DFT results

Hg1 S1 (P6_3mc) was studied in GGA-PBEsol, where its shear modulus (VRH average) equals 15.71 GPa, its Young's modulus (Voigt–Reuss–Hill average) equals 43.34 GPa, its C11 equals 82.78 GPa, its C12 equals 53.06 GPa, its C13 equals 43.87 GPa and its C33 equals 92.52 GPa.

Within PET-OMAD-S (machine-learned potential), beta-PbF2 is found to have a shear modulus (VRH average) of 19.09 GPa, a Young's modulus (Voigt–Reuss–Hill average) of 52.33 GPa, a C11 of 95.65 GPa, a C12 of 53.61 GPa, a C44 of 17.90 GPa and an isotropic Poisson ratio (VRH) of 0.371. Experiment gives it a shear modulus of 22.43 GPa (fluorite, 298 K, Hill average of single-crystal elastic constants, resonance), a Young's modulus of 60.6 GPa (β), a C11 of 88.8 GPa (cubic, single crystal, 300 K), a C12 of 47.2 GPa (fluorite, single crystal), a C44 of 24.54 GPa (fluorite, single crystal) and a Poisson's ratio of 0.33 (β).